Calculated properties

amorphous HfO2 with 6.7 OH per nm², reaction [C5H9O2]* + HfCl4 → Cl* + [C5H9O2]HfCl3* at a full inhibitor layer of pivalic acid (bound by tBuCOOH + OH* → C5H9O2* + H2O; 3.3 per nm²), less one molecule per cell,, 1.19 nm² cell, gas at 10 Pa by transition-state theory on r2SCAN+rVV10 (remark: not checked against measurements; from a constrained structure, not a true saddle; one patch of a glass that a learned potential made; the true top may be higher; with estimated vibrations) -> log10 of the prefactor of the reaction from the adsorbed state in s⁻¹ at 250 °C 13.1
bare TiN(100), reaction [C6H5S]* + Mo(CO)6 → [C6H5S]Mo(CO)5* + CO at a full inhibitor layer of benzenethiol (bound by PhSH → C6H5S* + ½ H2; 2.8 per nm²), less one molecule per cell,, 1.78 nm² cell by optB88-vdW//r2SCAN+rVV10 (remark: not checked against measurements; its electronic state is in doubt) -> activation barrier from the adsorbed state 1.31 eV
amorphous SiO₂ with 4.1 OH per 100 Å² of surface, reaction O-[C3H9Si]* + Si(OH)(OtBu)3 → O-Si(OtBu)3* + [C3H9Si]OH (Si(OH)(OtBu)3 = tris(tert-butoxy)(hydroxy)silane) at a full inhibitor layer of (dimethylamino)trimethylsilane (bound by SiMe3(NMe2) + H* → SiC3H9* + C2H7N; 2.8 per nm²), less one molecule per cell,, 1.45 nm² periodic slab model by rev-vdW-DF2//r2SCAN+rVV10 (remark: not checked against measurements; a higher saddle may lie on the way; one patch of a glass that a learned potential made; the slab has a lower form) -> apparent activation energy relative to the separated reactants 2.59 eV, activation barrier from the adsorbed state 3.46 eV